Simulation summary

| Formula | Space group | Theory | Bulk elastic modulus [GPa] | lab value |
|---|---|---|---|---|
| Tc2SrK2O5F2 | I4/mmm | r2SCAN meta-GGA | 101 | - |
| Os3HfB | Pm-3m | GGA-PBEsol | 305 | - |
| CuMgO2 | Pmma | r²SCAN+U | 158 | - |
| HgAg2GeTe4 | I-4 | r²SCAN+D4 | 45 | - |
| Ag2VO8P2 | P21/c | r²SCAN+U | 73 | - |
| Mn4MoHf | F-43m | GGA-PBEsol | 261 | - |
| RuHfPo | F-43m | r2SCAN meta-GGA | 139 | - |
| CO2 | Pa-3 | r2SCAN meta-GGA | 8 | bulk modulus 6.1 GPa (I) |
| NiAs-type MnSe | - | r2SCAN meta-GGA | 70 | - |
| PaFeAcSrO6 | Pc | r²SCAN+U | 123 | - |
| rock-salt SnP | Fm-3m | r²SCAN+rVV10 | 85 | - |
| TiScO3 | R-3 | r²SCAN+U | 195 | - |
| Mn4Nb2Si5 | Ibam | GGA-PBEsol | 193 | - |
| V2CsF6 | Imma | r²SCAN+U | 55 | - |
| Fe2MnV3 | P-3m1 | r2SCAN meta-GGA | 114 | - |
| MnCoAl2 | P4/mmm | r2SCAN meta-GGA | 129 | - |
| PtNi5O8 | Immm | r²SCAN+U | 153 | - |
| Ti2Se | P4/nmm | r2SCAN meta-GGA | 48 | - |
| PdCr4 | I4/m | r²SCAN+rVV10 | 116 | - |
| L10 CdPd | - | r²SCAN+rVV10 | 137 | - |
| Nb4TiS8 | R3m | r2SCAN meta-GGA | 92 | - |
| Cs2NiO3 | Cmcm | r2SCAN meta-GGA | 48 | - |
| Ir2Os3V9B22 | P-6m2 | r2SCAN meta-GGA | 304 | - |
| TiZr3B8 | P6/mmm | r2SCAN meta-GGA | 246 | - |
| LiSc2O3 | C2/m | r2SCAN meta-GGA | 151 | - |
| Cr3BeP2 | Pmc21 | r2SCAN meta-GGA | 114 | - |
| Ru3CaSr5H18 | P3m1 | r2SCAN meta-GGA | 54 | - |
| PdRh6Mo | P-6m2 | r2SCAN meta-GGA | 275 | - |
| Fe5Ti4Gd | P4/m | r2SCAN meta-GGA | 91 | - |
| Mo2Cu3O10 | P21/c | r²SCAN+U | 36 | - |
| ReW2CrSrNa3O12 | P1 | r²SCAN+U | 156 | - |
| Mn3CoAlGe | P4mm | r2SCAN meta-GGA | 85 | - |